Simulation summary

Within PET-OMAD-S (machine-learned potential), B3PAsSb (Cm) is found to have a bulk elastic modulus of 135 GPa. tetragonal SrCuZnGa2 (I-4m2, no. 119) (at the lattice parameters of SrAuZnGa2) was studied in GAM, where its density of states within about 0.2 eV of the Fermi energy equals 0.508 states/eV per atom. rhombohedral K4CdN2 (R-3m, no. 166) was studied in PET-OMAD-S (machine-learned potential), where its bulk elastic modulus equals 24 GPa. Within r2SCAN, WMnMoAl (F-43m) is found to have a min. optical phonon freq. at Γ (imag. as negative) of 174.5 cm^-1.